* Y(OH)Se [P2$_{1}$/m]: r²SCAN energy offset between the first and second valence bands 0.37 eV
* C$_{17}$H$_{8}$F$_{3}$N$_{5}$ [P$\bar{1}$]: r2SCAN+rVV10 energy offset between the first and second valence bands 0.01 eV
* Rb2NaLuBr6 [Fm-3m]: r2SCAN+rVV10 energy offset between the first and second valence bands 0.00 eV
* LiBa2Ge3 [Fddd]: r²SCAN energy offset between the first and second valence bands 0.36 eV
* HgCdO$_{2}$ [C2/m]: r²SCAN energy offset between the first and second valence bands 0.04 eV
* GaOF [P4$_{1}$2$_{1}$2]: r²SCAN energy offset between the first and second valence bands 0.04 eV
* LaSe$_{2}$F [Pm]: r2SCAN+rVV10 energy offset between the first and second valence bands 0.92 eV
* SrLa$_{2}$O$_{4}$ [Cmcm]: r²SCAN energy offset between the first and second valence bands 0.12 eV
* Rb2TiI4F2 [No. 12]: r2SCAN+rVV10 energy offset between the first and second valence bands 0.22 eV
* RbCu$_{2}$BrCl$_{2}$ [P2$_{1}$/m]: r2SCAN+rVV10 energy offset between the first and second valence bands 0.00 eV
* LiLaTe2 [Pmmn]: r2SCAN+rVV10 energy offset between the first and second valence bands 0.24 eV
* Li$_{6}$SeBr$_{2}$Cl$_{2}$ [C2/m]: r²SCAN energy offset between the first and second valence bands 0.05 eV